[DFT (PBEsol)] triclinic W3MoO12 (P1): average nearest-neighbor distance around Mo (CN = 6) = 1.924 Å
[r2SCAN+D3(BJ)] triclinic WMoTa2S8 (P1): average nearest-neighbor distance around Mo (CN = 6) = 2.423 Å
[DFT (r2SCAN)] HfMoZrCN2 (Cmcm): average nearest-neighbor distance around Mo (CN = 6) = 2.265 Å